First-principles data

Formula	Space group	Case	Theory	Remark	WGP extinction ratio at 248 nm [dB]	Wire-grid transmission for the passed polarisation at 248 nm [%]	Optical constant n of the film at a wavelength of 248 nm	Thin-film extinction coefficient (k) at λ = 248 nm
Hg₂AcO	P2₁/m, no. 11	gap: HSE06, wavelength: 248, period: 100, width: 30, height: 150	an index that was given by hand	with an index that was given by hand	16.5	41	1.54	1.46